Crystal  Symmetry  System  Theory  Remark  Result
amorphous Si3N4 substrate covered with NH2 at 4.3 per nm² and NH at 4.3 per nm²  -  etch step (*N)SiF3 + HF(g) + NH3(g) → *NH + NH3(g) + SiF4(g) (HF breaking the last Si-N back bond, with NH3 as the proton's relay; once the site has reacted with 2 HF; the site also has a dative bond to *NH2), at the Si that starts bonded to F at 1.61, F at 1.61, F at 1.63, N at 1.73 and N at 2.15 Å, whose 1.73 Å bond breaks, 1.16 nm² cell  rev-vdW-DF2//r2SCAN+rVV10  not checked against measurements; its edge-sharing tetrahedra may be unusually reactive; one patch of a glass that a learned potential made; one site of one small amorphous model; the by-product is still bonded; the surface is metastable, as it has a lower form  reaction energy ΔEr (free reactants to adsorbed products, desorption excluded) -1.30 eV; E_des (both gaseous products together) 0.83 eV
Ru-Al compound Ru2Al3  #139  -  r2SCAN+rVV10//rev-vdW-DF2  -  heat of formation at 298 K from harmonic phonons -0.751 eV/atom
CuAu-ordered GaAlAs2  P-4m2  interstitial Ag, an ordered alloy, with the pure elements as reservoirs  hybrid DFT (HSE06)  a lower state may be missing; not checked against measurements  formation energy ΔEf with the Fermi level at the center of the bandgap 1.97 eV; stable charge state q at midgap EF 1 e; defect formation energy at the valence band maximum (q = +1) 1.05 eV
Hf0.5Zr0.5O2 (polar orthorhombic Pca2₁) doped with Y on 6.25% of the cation sublattice and charge-balanced by vacancies on 1.56% of O sites  -  (111) film at -2% biaxial strain, one quasi-random Hf15Zr15Y2O63 cell, uniform polarization reversal with the polar and spacer layers swapping roles  DFT (PBEsol)  the same calculation in r2SCAN+rVV10 missed its lab check; real films switch at far lower fields  intrinsic coercive field from the maximum slope of the switching path, forward 7.9 MV/cm; intrinsic coercive field for backward switching, from the steepest slope of the energy path 6.4 MV/cm